DFT results

r²SCAN run on Al3ScGe3 (R-3, rhombohedral) finished: bulk modulus B_0 = 69 GPa
r²SCAN run on TiNi2Ir (P4/mmm) finished: bulk modulus B_0 = 240 GPa